DFT results

Fm-3m MgO(100) with a P63/mmc TiSe(10-10) overlayer by r2SCAN+rVV10 with HSE06 band edges (remark: this method failed a lab check: a barrier's change between two metals on one substrate) => electron barrier 4.48 eV, hole barrier 2.22 eV
O-for-As substitution at the TiN/In0.5Ga0.5As interface, TiN(001) ∥ In0.5Ga0.5As(001), 1.44×10¹⁴ atoms/cm² by hybrid DFT (HSE06) (remark: the Fermi level reaches a band edge; an idealized interface; the same calculation in r2SCAN failed its lab check on Si and Ge) => electron barrier -0.49 eV, hole barrier 1.12 eV
1L MoSi2N4 in contact with ZrSiSe by r2SCAN+rVV10 with HSE06 band edges (remark: this method failed a lab check: a barrier's change between two contacts, against spectra) => electron barrier 1.326 eV, hole barrier 1.051 eV
Y in place of Ti at the interface of C49-TiSi2(010) on Si0.5Ge0.5(001), 1.62×10¹⁴ per cm² by DFT (r2SCAN) (remark: an idealized interface; this method failed its lab check) => electron barrier 0.32 eV, hole barrier 0.27 eV
ZrVSi deposited on β-Ga2O3(100) by r2SCAN with HSE06 band edges (remark: this method failed its lab check) => electron barrier 0.29 eV, hole barrier 3.89 eV
R3c LiNbO3(11-20) with a Pmmn RuB2(001) overlayer by r2SCAN+rVV10 with HSE06 band edges (remark: this method failed a lab check: a barrier's change between two metals on one substrate) => electron barrier 1.11 eV, hole barrier 3.92 eV
CuGa2 on InAlAs2(110) by r2SCAN with HSE06 band edges (remark: this method failed its lab check) => electron barrier 0.67 eV, hole barrier 0.69 eV
GaN/a-Zr0.8Ti0.2O2 interface by r2SCAN with hybrid band edges (remark: a learned potential made the glass; this method failed a lab check: barrier for electrons) => electron barrier 1.092 eV
Pt deposited on 4H-SiC(000-1) by r2SCAN with HSE06 band edges (remark: this method failed its lab check) => electron barrier 0.85 eV, hole barrier 2.28 eV [expt.: Pt on SiC (4H): Schottky barrier for electrons = 1.31 eV (6e+15 carriers per cm³, n-type, I-V)]
P63/mmc YCuO2(10-10) with a Pm-3m TmMg(110) overlayer by r2SCAN+rVV10 with HSE06 band edges (remark: this method failed a lab check: a barrier's change between two metals on one substrate; 4f levels left out) => electron barrier 1.33 eV, hole barrier 2.60 eV
YAg deposited on β-Ga2O3(100) by r2SCAN with HSE06 band edges (remark: this method failed its lab check) => electron barrier -0.16 eV, hole barrier 4.35 eV
La2Ni3 deposited on In2AsP(001) by r2SCAN with HSE06 band edges (remark: this method failed its lab check) => electron barrier -0.29 eV, hole barrier 1.04 eV